First-principles data

Br4 Cl2 La1 Lu1 (C2) by SevenNet-l3i5+D3(BJ) (machine-learned potential) → volume per atom 34.4 A^3/atom
Mg1 O2 Zn1 (Cm), biaxially strained by +0.8% in the (001) plane by PET-OMat-S (machine-learned potential) → strain-induced change in total energy 0.902 meV/atom, average of the two in-plane principal stresses (tension taken as positive) 1.448 GPa
MgTiNi4 (F-43m) by SevenNet-l3i5 (machine-learned potential) → volume per atom 12.6 A^3/atom
Sc1 Si1 Te3 (P-31m) by PET-OMAD-S+D3(BJ) (machine-learned potential) → volume per atom 27.1 A^3/atom